{"compound": "Ti2GeO6", "space_group": "C222, #21", "method": "rigid-ion Morse (force field)", "θD from elastic constants [K]": 338.6}
{"compound": "Sn3PbSeS3", "space_group": "P4/mmm", "method": "GGA-PBEsol", "θD from elastic constants [K]": 256.9}
{"compound": "CdMg3SeS3", "space_group": "Pmm2, #25", "method": "PET-MAD-S 1.6 (machine-learned potential)", "θD from elastic constants [K]": 289.2}
{"compound": "BaSrHf2O6", "space_group": "Fm-3m, #225", "method": "GGA-PBE", "θD from elastic constants [K]": 488.3}